DFT results

formula & symmetry & method & bulk modulus K [GPa] \\
\hline
CaPtF6 & P-31c & r2SCAN meta-GGA & 24 \\
Mg2Cs3Cl7 & #139 & r²SCAN+rVV10 & 29 \\
Mg5MnPt6 & Immm & r2SCAN meta-GGA & 143 \\
Zn2SiAs3 & #44 & r2SCAN meta-GGA & 71 \\
potassium carbodiimide & #12 & r2SCAN meta-GGA & 34 \\
SnHgCu2S4 & #31 & r2SCAN meta-GGA & 70 \\
ZrFeNiAl & F-43m & r2SCAN meta-GGA & 143 \\
Al7GaAg4 & #164 & r2SCAN meta-GGA & 96 \\